## monoclinic FeLi₃Mn₂O₆ (C2/m)
r2SCAN+U results
energy above the convex hull: 43 meV atom⁻¹
ρ: 4.29 g/cm³

## orthorhombic NiPt₂Sc₂ (Immm)
r²SCAN results
magnetic moment at the Ni site: 0.15 μB

## trigonal F₆GeLiTl (P312)
r²SCAN results
mn* parallel to the (001) plane: 0.84 m₀
electron effective mass along c: 1.2 m₀

## BaSrCa2Ni (P4/mmm)
r²SCAN results
net spin moment: 0.1 μB per atom

## rhombohedral At₂OPa (R3m)
r2SCAN+rVV10 results
atomic volume: 28 Å³ per atom

## trigonal Br₆Cs₂LiRu (P3̄m1)
r2SCAN+rVV10 results
mean Cs Bader volume: 37.2 Å3
mean Li Bader volume: 3.6 Å3
mean Ru Bader volume: 14.8 Å3
mean Br Bader volume: 35.0 Å3

## monoclinic B₂BaO₆Sr₂ (C2/m)
r²SCAN results
modulus of rigidity: 27.8 GPa
Young's modulus E: 70.1 GPa
transverse contraction ratio: 0.26
ρ: 4.47 g/cm³
hydrostatic bulk modulus: 39.8 GPa
universal anisotropy index A^U: 4.4

## empressite (AgTe)
r2SCAN+rVV10 results
density-of-states mass of conduction electrons: 0.28 m₀
effective DOS Nc (T = 300 K): 3.7e+18 per cm³
CB1–CB2 separation: 0.40 eV
hole effective mass mp*: 1.1 m₀
effective hole mass for density of states calculations: 2.1 m₀
effective density of states for holes at T = 300 K: 7.8e+19 per cm³